Simulation summary

transition-state theory on rev-vdW-DF2//r2SCAN+rVV10 gives the reaction [C4H12NSi]* + Mo(NMe2)4 → NMe2* + [C4H12NSi]Mo(NMe2)3* (Mo(NMe2)4 = tetrakis(dimethylamido)molybdenum) at a full inhibitor layer of bis(dimethylamino)dimethylsilane (bound by SiMe2(NMe2)2 → SiC4H12N* + C2H6N*; 1.1 per nm²) on clean (100) surface of TiN (in-plane cell area 1.78 nm², pressure of the gas 10 Pa) (remark: not checked against measurements; a higher saddle may lie on the way; from a constrained structure, not a true saddle; its electronic state is in doubt; with estimated vibrations) a log10 of the site-normalized net reaction rate in s⁻¹ at 150 °C, with competing channels neglected of -49.6, a log10 of the site-normalized net reaction rate in s⁻¹ at 250 °C, with competing channels neglected of -41.4 and a log10 of the site-normalized net reaction rate in s⁻¹ at 350 °C, with competing channels neglected of -35.8.

HSE06 on r2SCAN geometries predicts that a Zn atom (bonded to 4 O; 3.56 Å from the defect) at an O vacancy holding two H (charge +2; as one H on metal and a hydroxyl; the missing O was bonded to 1 In, 1 Ga and 1 Zn; nearest metals Zn at 1.9 Å, In at 2.1 Å, Ga at 2.7 Å, Zn at 3.4 Å and Zn at 3.4 Å) in reduced-density amorphous InGaZnO<sub>4</sub> (ρ = 5.53 g cm⁻³) (remark: such values missed their lab check; a learned potential made the glass) has a ⁶⁷Zn quadrupolar coupling constant C_Q of 28.8 MHz.

RPBE//rev-vdW-DF2 gives SiF(CH<sub>3</sub>)<sub>2</sub>/Pt(111) (remark: the same calculation in rev-vdW-DF2 missed its lab check) a reaction energy of formation from gaseous CH<sub>4</sub>, SiH<sub>4</sub>, HF and H<sub>2</sub> of -1.19 eV.

ωB97M-V/SMD//B3LYP-D4 with no outer waters gives the aqueous conversion of [Co(HPO4)(H2O)5]⁺ (octahedral, singlet, ligand bound by 1 phosphoryl O, protonated at phosphoryl O) to [Co(H2PO4)(OH)(H2O)4]⁺ (octahedral, singlet, ligand bound by 1 phosphoryl O, protonated at phosphoryl O ×2) (balanced by liquid water; ligand, in any protonation state: phosphate) (remark: not checked against measurements) a ΔG° at 25 °C of -10.3 kJ/mol.